Computed values

Ba2FeAuN (P4/mmm) by r2SCAN+rVV10 => formation energy -0.55 eV/atom
SrCaGe (F-43m) by r2SCAN (remark: without LO-TO splitting) => highest phonon wavenumber at q = 0 (without LO–TO splitting) 160 cm-1
SnCaBa (P4/nmm) by optB88-vdW (remark: doubtful: it includes the strain energy of another functional's geometry) => formation energy -0.75 eV/atom
GaIn2Cd3P3Se3 (Cm) by HISS => polycrystalline longitudinal sound velocity 4.536 km s⁻¹, aggregate shear-wave velocity V_S 2.401 km s⁻¹, Debye temperature from elastic wave velocities 271.0 K
Al2GaPO7 (Cm) by SevenNet-0 (machine-learned potential) => formation energy -2.56 eV/atom
V5WC3 (P3m1) by MACE-MPA-0 (machine-learned potential) (remark: without LO-TO splitting) => highest phonon wavenumber at q = 0 (without LO–TO splitting) 559 cm-1
CoWTa2 (Fm-3m) by r2SCAN (remark: without LO-TO splitting) => highest phonon wavenumber at q = 0 (without LO–TO splitting) 208 cm-1
GaIn4MgO8 (R3m) by r2SCAN => calculated bandgap energy 0.00 eV
ZnRbKSe2 (Ima2) by HSE06 => ω_max(Γ) of the simulation cell 218.3 cm-1, ΔH_mix relative to K2ZnSe2 (Ibam) and Rb2ZnSe2 (Ibam) 3.610 meV per atom
AlAgSr2 (P4/mmm) by r2SCAN => density 4.244 g/cc, mean distance to the closest neighbouring atom 3.395 Å, unit cell dimension a 3.842 Å, cell parameter along the c axis 8.219 Å, mean Al-site bond distance (CN = 8) 3.430 Å
CuIrMg4 (I422), under an applied pressure of 7.5 GPa by r2SCAN+SOC => calculated bandgap energy 0.00 eV
HfScO (P4/nmm) by PBEsol => V/N 14.5 Å³/atom
GaIn3Te4 (Cmcm) by r2SCAN => V/N 32.9 Å³/atom
orthorhombic iron diselenide, under an applied pressure of 8 GPa by PBEsol (remark: without LO-TO splitting) => highest phonon wavenumber at q = 0 (without LO–TO splitting) 356 cm-1
SrIn4AgPd2 (Immm) by r2SCAN => formation energy -0.52 eV/atom
Cs2AuH (R-3m) by LDA => calculated lowest direct bandgap 1.753 eV